According to HSE06, a regular Si-Si bond with added H and Cl near the interface of SiO2 on Si(001) (model 2) (1.9 Å into the Si from interface 1) (remark: one site in one model; not checked against measurements) has a passivation reaction energy (negative if exothermic) exchanging atoms with H2 molecules and Cl2 molecules (Fermi level at mid-gap of Si) of -1.01 eV and a passivation reaction energy (negative if exothermic) from HCl (Fermi level at mid-gap of Si) of -0.03 eV.